Calculated properties

1. C12H16BN6NaS3 in P-1: r2SCAN+rVV10 mean electron effective mass 4.50 m_e